First-principles data

At the HSE06 level, MgCdS2 (magnesium cadmium sulfide) in P-4m2 shows a cell volume per atom of 24 Å³ per atom.
At the PBEsol level, SnSiO4 in F-43m shows a cell volume per atom of 22 Å³ per atom.
According to PBEsol, BaSr3Pt4Te4 (barium strontium platinum telluride) in C2/m has a cell volume per atom of 26 Å³ per atom.
According to PBEsol, La3LuCo2Sn5 in Cm has a cell volume per atom of 24 Å³ per atom.